Calculated properties

crystal & space group & system & theory & remark & result \\
\hline
CrPd2O6 & - & 2D form & r²SCAN & - & maximum spin magnetic moment on a single atom 1.923 μ_B \\
CoAl11 & P-3m1 & neutral Al-on-Co antisite, 48-atom cell, Co-rich & r²SCAN & doubtful & E_f 0.7 eV \\
La2Ni4SbAs3 & P-4m2 & Ga substituting for Sb, 1 in 4 & HSE & doubtful: it includes the strain energy of another functional's geometry & substitutional energy -0.2 eV \\
MgZnO2 & Pmmn & (100) slab, 7.5 Å thick film & DFT-LDA & - & valence band maximum below the vacuum level 4.7 eV \\
WPt3Ni & - & slab cut parallel to the (010) plane, ~14 Å thick, indexed on the ordered crystal's axes, outermost Pt replaced by Ir & GGA-PBEsol & - & avg. NN distance rNN 2.600 Å; separation of the outermost nuclei along the surface normal 12.03 Å; distance from a substituted site to the nearest host atom in the film 2.505 Å \\
Ru4Rh3 & P63/m & - & MS-B86bl & - & DOS within ~0.4 eV of EF 0.992 states/eV per atom \\
Na2AgPbCl6 & R3 & - & r²SCAN & - & lattice parameter a 6.926 Å; c-axis lattice parameter 18.87 Å \\
NiAu4Zn3 & P4/mmm & - & WC & - & DOS within ~0.4 eV of EF 0.453 states/eV per atom \\
Nb2NiAl3 & P63/mmc & - & PET-OMat-S (machine-learned potential) & - & Hill-averaged shear modulus GH 107.5 GPa; Young's modulus (Voigt–Reuss–Hill average) 260.9 GPa; C11 293.0 GPa; C12 61.97 GPa; C13 91.50 GPa; C33 290.3 GPa \\
Ir2Cu3Al5 & C2/m & substitutional Pd on the Cu site (10-fold site), 1 out of 12 & r²SCAN & - & lattice parameter a 11.88 Å; lattice parameter b 4.101 Å; c-axis lattice parameter 7.039 Å; avg. dopant–NN distance (10 neighbors) 2.608 Å; atomic volume change ΔΩ/Ω0 0.583 % \\
ScNi6P4 & P-6m2 & neutral interstitial H, 33-atom simulation cell & MS-PBEl & - & DOS within ~0.4 eV of EF 0.455 states/eV per atom \\
MnRhAs & P63mc & (11-20) slab, 6.0 Å thick film & r²SCAN & - & magnetic moment per atom 1.3 μB/atom \\
Ir2Rh & I4/mmm & (100) slab, 5.4 Å thick film & r²SCAN & - & avg. NN distance rNN 2.555 Å; film thickness t from the outermost nuclear positions 3.737 Å; minimum atomic pair distance r_min 2.542 Å \\
Pd2SeS3 & P21 & (100) slab, 17.3 Å thick film & r2SCAN+rVV10 & - & computed minimum direct band gap 0.480 eV \\
Ba2CdSb2 & Ibam & - & PET-OMat-S (machine-learned potential) & - & ΔEf -0.8 eV atom⁻¹ \\
Ga8Se3S5 & Cm & - & HSE06+D3(BJ) & doubtful: it includes the strain energy of another functional's geometry & E_mix (ref. GaSe and GaS, both P63/mmc) 6.282 meV atom⁻¹ \\
ScTe & P4/nmm & (110) slab, 8.4 Å thick film & BEEF-vdW & doubtful: it includes the strain energy of another functional's geometry & γ_surf 0.4 J/m^2 \\
Ti3CuAl2 & P2/m & substitutional Mn on the Cu site, 1 out of 4 & DFT-LDA & doubtful: it includes the strain energy of another functional's geometry & substitutional energy 0.2 eV \\
GaAl6N3P4 & R3m & neutral Al monovacancy (site 1 of 6), 42-atom simulation cell & HSE & - & computed highest occupied to lowest unoccupied eigenvalue gap 0.000 eV \\
Ag4SiSe4 & Cm & - & HSE12s & - & computed width of the largest electronic gap close to EF 1.058 eV; computed highest occupied to lowest unoccupied eigenvalue gap 1.058 eV \\
Hf5AlPb2 & I4/mcm & (101) surface, 7.4 Å film & r²SCAN & - & work function φ 3.7 eV \\
orthorhombic PtSi & - & substitutional Mg on the Si site, 1 out of 16 & r2SCAN+SOC & doubtful: it includes the strain energy of another functional's geometry & substitutional energy -0.9 eV \\
Hf2SnS4Se2 & Cm & - & sX-LDA & - & computed band gap Eg 1.1 eV \\
MgCdHg6Se8 & Amm2 & neutral antisite Cd on the Hg sublattice (site 3 of 3), 32-atom cell, chemical potentials of the pure elements & GGA-PBEsol & - & E_f -0.7 eV \\
Co2Rh3NiAl6 & Immm & - & r²SCAN & doubtful: the average over energy may be far from the value at the Fermi level itself, and can even change the other way & DOS within ~0.4 eV of EF 0.455 states/eV per atom \\
AgCuIn2S4 & I-42m & (100) slab, 5.6 Å thick film & r²SCAN & - & γ_surf 0.6 J/m^2 \\
Ti5Se8 & C2/m & neutral Se vacancy (site 1 of 3), 26-atom cell & HSE & - & DOS within ~0.4 eV of EF 0.373 states/eV per atom \\
Ba2CuGa3Al4 & C222 & Pb substituting for Ga (5-fold site), 1 in 9 & r²SCAN & - & DOS within ~0.4 eV of EF 0.322 states/eV per atom \\
ScSe2 & - & substitutional Y on the Sc site in a sheet, 1 out of 12 & GGA-PBEsol & - & valence band maximum below the vacuum level 6.0 eV \\
YInGeS4 & P21 & Sc substituting for Y, 1 in 4 & HSE & - & lattice parameter a 6.451 Å; lattice parameter b 6.668 Å; c-axis lattice parameter 8.712 Å; avg. dopant–NN distance (7 neighbors) 2.738 Å; atomic volume change ΔΩ/Ω0 -1.386 % \\
Mn2AlO6 & - & slab cut parallel to the (10-10) plane, ~8 Å thick, indexed on the ordered crystal's axes, outermost Mn replaced by Cr & GGA-PBEsol & - & valence band maximum below the vacuum level 7.3 eV \\
TaRh5Ga4 & P4/mmm & - & MACE-MPA-0 (machine-learned potential) & - & average volume per atom 14 Å3/atom \\